DFT results

formula, space group, method, result
orthorhombic BFeMn, Pnma, DFT-r2SCAN, bulk modulus K 217 GPa
monoclinic BrEuO₃Ti, C2/m, DFT-r2SCAN, electron effective mass m_e* along the b direction 3.6 m_0; electron effective mass at 14° from the a axis 6.3 m_0; conduction-band effective mass at 14° from the normal to the (001) plane 14 m_0
tetragonal AsEu₄S₃, I4/mmm, r2SCAN+rVV10, spontaneous magnetization 1.54 T; spin polarization at the Fermi level 100 %
monoclinic C₉H₁₉ClN₂O₂S₂Si, Pc, DFT-HSE06, calculated energy gap 4.83 eV
BaPd3P2, C2/m, DFT-r2SCAN, partial DOS of Ba 5d states at E_F per eV and Ba atom 0.34; partial DOS of Pd 4d states at E_F per eV and Pd atom 0.39; partial DOS of P 3p states at E_F per eV and P atom 0.60
tetragonal MoNb₂Pd, P4/mmm, DFT-r2SCAN, average interband ε₂ between 800 and 2500 nm 41
rhombohedral Cl₆In₂RbSc, R3̄, r2SCAN+rVV10, volume per atom 30.5 Å³/atom
tetragonal Ba₆Ca₇Sr₁₆, I4/mmm, DFT-r2SCAN, minimum strontium–calcium bond distance d_min 3.84 Å; minimum barium–strontium bond distance d_min 4.52 Å
monoclinic MoNa₂O₁₂Te₄, C2/c, DFT-r2SCAN, ΔH_f -1.50 eV per atom
triclinic C₁₄H₂₂Cl₄N₄, P1̄, r2SCAN+rVV10, energy above the convex hull 185 meV/atom; cohesion energy 4.42 eV per atom; mass per unit volume 1.46 g/cm³
triclinic Co₅Fe, P1̄, DFT-r2SCAN, average net Bader charge per Fe atom 0.21 e; average net Bader charge per Co atom -0.04 e
Rb3TbAc2Se6, C2/m, r2SCAN+rVV10, volume per atom 34.0 Å³/atom